DFT results

α-cristobalite SiO2(101) slab with 4.9 single Si–OH groups per square nanometer of surface, reaction Y-O-H* + TiCl4 → Y-O-TiCl3* + HCl (next cycle's ligand exchange; following O-H* + YCp3 → O-Y(C5H5)2* + CpH and then O-Y(C5H5)2* + H2O → O-Y(C5H5)(OH)* + CpH and then O-Y(C5H5)(OH)* + H2O → O-Y(OH)2* + CpH; the grafted Y is bonded to three O and one OH of the surface), cell area 1.63 nm²
functional: HSE06-D3(BJ)//r²SCAN+rVV10
remark: a surface group had already gained or lost an atom, unlike in the equation; the starting fragment isn't quite the equation's
calculated gap of the thin slab with its surface states (before the step): 6.60 eV
highest occupied level of the slab (before the step, relative to vacuum): -7.75 eV
lowest unoccupied level of the slab (before the step, relative to vacuum): -1.15 eV
calculated gap of the thin slab with its surface states (at the transition state): 3.74 eV
calculated gap of the thin slab with its surface states (after the step, with any gaseous product gone): 5.11 eV
highest occupied level of the slab (after the step, with any gaseous product gone, relative to vacuum): -8.44 eV

Si0.5Ge0.5(100)-2×1 with one F saturating the dangling bond of each dimer atom, etch step (*Si)SiF3 + *Ge-F → *Si-*Ge + SiF4(g), where the two that stay were already bonded before the step (SiF4 leaving, with a neighbour's F; once the site has reacted with 2 F2), Si site with initial bond lengths Si–F 1.56, 1.58, 1.60 Å and Si–Si 2.33 Å, 2.33 Å bond cleaved, 1.22 nm² cell
functional: HSE06-D3(BJ)//r²SCAN+rVV10
remark: its k-points omit Γ, so the gap may be too wide; one random arrangement of the alloy
calculated gap of the thin slab with its surface states (before the step): 2.07 eV
highest occupied level of the slab (before the step, relative to vacuum): -7.49 eV
lowest unoccupied level of the slab (before the step, relative to vacuum): -5.42 eV
calculated gap of the thin slab with its surface states (at the transition state): 2.01 eV

amorphous Si2N2O with 1.7 NH2, 3.4 OH and 3.4 NH per nm², etch step (*N)(*O)2Si(NH2) + HCl(g) → (*N)(*O)SiCl(NH2) + *OH (HCl breaking the Si-O back bond), at the Si that starts bonded to O at 1.63, O at 1.64, N at 1.71 and N at 1.72 Å, whose 1.63 Å bond breaks, 1.18 nm² cell
functional: HSE06-D3(BJ)//r²SCAN+rVV10
remark: one patch of a glass that a learned potential made; one site of one small amorphous model; the surface is metastable, as it has a lower form
calculated gap of the thin slab with its surface states (before the step): 5.19 eV
highest occupied level of the slab (before the step, relative to vacuum): -6.25 eV
lowest unoccupied level of the slab (before the step, relative to vacuum): -1.06 eV

hydroxylated α-Al2O3(0001) (15.3 bridging OH nm⁻²), reaction O-GaMe2* + H2O → O-GaMe(OH)* + CH4 (co-reactant's ligand exchange; following O-H* + GaMe3 → O-GaMe2* + CH4; the grafted Ga is bonded to one O and one OH of the surface), cell area 1.37 nm²
functional: HSE06-D3(BJ)//r²SCAN+rVV10
calculated gap of the thin slab with its surface states (before the step): 5.69 eV
highest occupied level of the slab (before the step, relative to vacuum): -6.55 eV
lowest unoccupied level of the slab (before the step, relative to vacuum): -0.87 eV
calculated gap of the thin slab with its surface states (at the transition state): 5.39 eV
calculated gap of the thin slab with its surface states (after the step, with any gaseous product gone): 5.81 eV
highest occupied level of the slab (after the step, with any gaseous product gone, relative to vacuum): -6.88 eV

pristine AlN(10-10), etch step CF3I(g) → CF2 (on 1 Al) + F (on 1 Al) + I (on 1 Al), where the CF2 is held only through its F, with no bond from its C to the surface (CF3I breaking its C-I bond), cell area 0.93 nm²
functional: HSE06-D3(BJ)//r²SCAN+rVV10
calculated gap of the thin slab with its surface states (before the step): 3.89 eV
highest occupied level of the slab (before the step, relative to vacuum): -6.34 eV
lowest unoccupied level of the slab (before the step, relative to vacuum): -2.45 eV
calculated gap of the thin slab with its surface states (at the transition state): 1.58 eV

hydroxylated monoclinic ZrO2(-111) slab with 2.3 terminal OH, 2.3 bridging OH and 2.3 H2O per nm² of surface, etch step *Zr + *OH + HCl(g) + H2O(g) → *Zr-Cl + H2O(g) + H2O(g) (HCl turning OH into H2O, with H2O as the proton's relay), cell area 1.33 nm²
functional: r²SCAN+rVV10
calculated gap of the thin slab with its surface states (before the step): 4.48 eV
calculated gap of the thin slab with its surface states (after the step, with any gaseous product gone): 4.44 eV

β-Si3N4(0001) terminated with 6.0 NH2 and 6.0 NH groups per nm², reaction N-H* + TiCp(NMe2)3 → N-Ti(C5H5)(NMe2)2* + HNMe2 (first ligand exchange), cell area 1.50 nm²
functional: HSE06-D3(BJ)//r²SCAN+rVV10
calculated gap of the thin slab with its surface states (before the step): 4.14 eV
highest occupied level of the slab (before the step, relative to vacuum): -4.86 eV
lowest unoccupied level of the slab (before the step, relative to vacuum): -0.73 eV
calculated gap of the thin slab with its surface states (at the transition state): 3.15 eV
calculated gap of the thin slab with its surface states (after the step, with any gaseous product gone): 3.66 eV
highest occupied level of the slab (after the step, with any gaseous product gone, relative to vacuum): -4.94 eV

Ge(111) surface with each topmost Ge atom bonded to one H atom, etch step (*Ge)GeF3 → *GeF + GeF2(g) (GeF2 leaving; once the site has reacted with 2 HF), cell area 1.25 nm²
functional: HSE06-D3(BJ)//r²SCAN+rVV10
remark: its k-points omit Γ, so the gap may be too wide
calculated gap of the thin slab with its surface states (before the step): 1.85 eV
highest occupied level of the slab (before the step, relative to vacuum): -5.63 eV
lowest unoccupied level of the slab (before the step, relative to vacuum): -3.78 eV
calculated gap of the thin slab with its surface states (at the transition state): 0.78 eV

GaN(10-10) with coadsorbed NH2 (one on each surface Ga) and H (one on each surface N), etch step *NH + HBr(g) → Br (held as an anion, near the surface but with no covalent bond to it) + *NH-H (HBr splitting its H-Br bond), cell area 0.99 nm²
functional: HSE06-D3(BJ)//r²SCAN+rVV10
remark: the saddle covers only a later part of the step; the saddle may be that of another motion
calculated gap of the thin slab with its surface states (at the transition state): 3.32 eV